Computed values

| compound | system | functional | remark | ΔEa,app (covered − clean), with gas-phase reference states [eV] |
|---|---|---|---|---|
| reaction H2* → 2 H* on Ru(0001) precovered with 1.3 dmbd per nm² | 1.59 nm² cell, dmbd: 2,3-dimethylbutadiene | optB88-vdW//rev-vdW-DF2 | the same calculation in rev-vdW-DF2 missed its lab check on clean surfaces' barriers; the clean surface's cell may differ in width | 0.10 |